Calculated properties

## La2Au4Zn3Al (P-4m2)
r2SCAN results
mean Bader atomic volume of lanthanum: 22.7 Å³
mean Bader atomic volume of gold: 27.1 Å³
mean Bader atomic volume of zinc: 14.5 Å³
mean Bader atomic volume of aluminum: 9.8 Å³

## GeNbTe4 (Cmc2_1)
r2SCAN+rVV10 results
mean Bader atomic volume of germanium: 18.3 Å³
mean Bader atomic volume of niobium: 15.1 Å³
mean Bader atomic volume of tellurium: 33.9 Å³

## Y6SeO12 (R-3)
r2SCAN results
mean Bader atomic volume of yttrium: 12.4 Å³
mean Bader atomic volume of selenium: 6.8 Å³
mean Bader atomic volume of oxygen: 14.1 Å³

## Ba4PtI3 (P2/c)
r2SCAN+rVV10 results
mean Bader atomic volume of barium: 31.8 Å³
mean Bader atomic volume of platinum: 49.5 Å³
mean Bader atomic volume of iodine: 54.9 Å³

## FeNiP (P4/nmm)
r2SCAN results
mean Bader atomic volume of iron: 9.4 Å³
mean Bader atomic volume of nickel: 10.7 Å³
mean Bader atomic volume of phosphorus: 14.0 Å³

## NbPd6Cu (P4/mmm)
r2SCAN results
mean Bader atomic volume of niobium: 12.4 Å³
mean Bader atomic volume of palladium: 15.6 Å³
mean Bader atomic volume of copper: 11.7 Å³

## La3Sc2Mg3 (Immm)
r2SCAN results
mean Bader atomic volume of lanthanum: 32.8 Å³
mean Bader atomic volume of scandium: 26.6 Å³
mean Bader atomic volume of magnesium: 28.3 Å³

## VMoAs4 (Cm)
r2SCAN results
mean Bader atomic volume of vanadium: 9.9 Å³
mean Bader atomic volume of molybdenum: 14.1 Å³
mean Bader atomic volume of arsenic: 18.8 Å³

## Li2Nb3Cl9 (C2/m)
r2SCAN results
mean Bader atomic volume of lithium: 4.1 Å³
mean Bader atomic volume of niobium: 13.8 Å³
mean Bader atomic volume of chlorine: 29.3 Å³

## BaPdPtIn2 (P4/nmm)
r2SCAN results
mean Bader atomic volume of barium: 26.4 Å³
mean Bader atomic volume of palladium: 23.9 Å³
mean Bader atomic volume of platinum: 30.1 Å³
mean Bader atomic volume of indium: 21.3 Å³

## NaCeAgS3 (P2_1/m)
r2SCAN results
mean Bader atomic volume of sodium: 9.5 Å³
mean Bader atomic volume of silver: 21.5 Å³
mean Bader atomic volume of cerium: 18.6 Å³
mean Bader atomic volume of sulfur: 31.4 Å³

## Cd2TcI8 (C2/m)
r2SCAN+rVV10 results
mean Bader atomic volume of cadmium: 22.0 Å³
mean Bader atomic volume of technetium: 16.1 Å³
mean Bader atomic volume of iodine: 46.0 Å³

## Mg14HfCu (Amm2)
r2SCAN results
mean Bader atomic volume of magnesium: 15.6 Å³
mean Bader atomic volume of hafnium: 70.4 Å³
mean Bader atomic volume of copper: 41.0 Å³

## SbO2 (Pna2_1)
r2SCAN results
mean Bader atomic volume of antimony: 13.2 Å³
mean Bader atomic volume of oxygen: 12.9 Å³

## YSc2Sn (P4/mmm)
r2SCAN results
mean Bader atomic volume of yttrium: 20.4 Å³
mean Bader atomic volume of scandium: 18.7 Å³
mean Bader atomic volume of tin: 42.4 Å³

## 2H-CuGaO2 (P6_3/mmc)
r2SCAN results
mean Bader atomic volume of copper: 14.2 Å³
mean Bader atomic volume of gallium: 6.9 Å³
mean Bader atomic volume of oxygen: 11.2 Å³

## LiAc2TcO6 (P2_1/c)
r2SCAN results
mean Bader atomic volume of lithium: 2.8 Å³
mean Bader atomic volume of actinium: 20.2 Å³
mean Bader atomic volume of technetium: 9.2 Å³
mean Bader atomic volume of oxygen: 12.6 Å³

## LuBiO3 (C2/c)
r2SCAN results
mean Bader atomic volume of lutetium: 12.1 Å³
mean Bader atomic volume of bismuth: 21.1 Å³
mean Bader atomic volume of oxygen: 14.8 Å³

## Ba2CaWN4 (Pmmn)
r2SCAN results
mean Bader atomic volume of barium: 26.2 Å³
mean Bader atomic volume of calcium: 14.3 Å³
mean Bader atomic volume of tungsten: 13.0 Å³
mean Bader atomic volume of nitrogen: 18.9 Å³

## BaPuS3 (Pnma)
r2SCAN+rVV10 results
mean Bader atomic volume of barium: 27.2 Å³
mean Bader atomic volume of plutonium: 18.5 Å³
mean Bader atomic volume of sulfur: 30.6 Å³

## BaRh6SiSb3 (P-6m2)
r2SCAN results
mean Bader atomic volume of barium: 22.2 Å³
mean Bader atomic volume of rhodium: 17.5 Å³
mean Bader atomic volume of silicon: 10.5 Å³
mean Bader atomic volume of antimony: 19.4 Å³

## PaUO5 (C2/c)
r2SCAN results
mean Bader atomic volume of protactinium: 16.1 Å³
mean Bader atomic volume of uranium: 15.9 Å³
mean Bader atomic volume of oxygen: 16.3 Å³

## Ni2BiS (I-42d)
r2SCAN results
mean Bader atomic volume of nickel: 13.6 Å³
mean Bader atomic volume of bismuth: 26.9 Å³
mean Bader atomic volume of sulfur: 17.9 Å³

## Ag2HgI4 (P-42m)
r2SCAN+rVV10 results
mean Bader atomic volume of silver: 25.3 Å³
mean Bader atomic volume of mercury: 28.2 Å³
mean Bader atomic volume of iodine: 44.4 Å³

## Tl2SrP2O6 (C2/m)
r2SCAN results
mean Bader atomic volume of thallium: 28.2 Å³
mean Bader atomic volume of strontium: 16.8 Å³
mean Bader atomic volume of phosphorus: 5.4 Å³
mean Bader atomic volume of oxygen: 16.5 Å³

## Co2P2O7 (P-1)
r2SCAN+U results
mean Bader atomic volume of cobalt: 9.9 Å³
mean Bader atomic volume of phosphorus: 2.7 Å³
mean Bader atomic volume of oxygen: 13.4 Å³

## Nb4AuC3 (P6_3/mmc)
r2SCAN results
mean Bader atomic volume of niobium: 12.0 Å³
mean Bader atomic volume of gold: 22.7 Å³
mean Bader atomic volume of carbon: 11.5 Å³

## cubic perovskite CsHgF3 (Pm-3m)
r2SCAN results
mean Bader atomic volume of cesium: 33.5 Å³
mean Bader atomic volume of mercury: 17.5 Å³
mean Bader atomic volume of fluorine: 15.1 Å³

## Ta2NiIr (I4/mmm)
r2SCAN results
mean Bader atomic volume of tantalum: 13.5 Å³
mean Bader atomic volume of nickel: 12.8 Å³
mean Bader atomic volume of iridium: 20.1 Å³

## Bi2O2Se (I4/mmm)
r2SCAN results
mean Bader atomic volume of bismuth: 18.9 Å³
mean Bader atomic volume of oxygen: 12.4 Å³
mean Bader atomic volume of selenium: 30.4 Å³

## LaNi9Si4 (I4/mcm)
r2SCAN results
mean Bader atomic volume of lanthanum: 19.2 Å³
mean Bader atomic volume of nickel: 11.7 Å³
mean Bader atomic volume of silicon: 12.0 Å³

## BaAgCuS2 (Cmme)
r2SCAN results
mean Bader atomic volume of silver: 18.8 Å³
mean Bader atomic volume of barium: 25.9 Å³
mean Bader atomic volume of copper: 15.3 Å³
mean Bader atomic volume of sulfur: 25.1 Å³